Simulation summary

crystal	space group	theory	result
IrPS	Pca21	r²SCAN	r2SCAN electronic dielectric constant 12.80
BeLi₂H₄	P2₁/c	G₀W₀@r2SCAN, before the exciton	calculated G0W0 band gap without excitonic effects 7.27 eV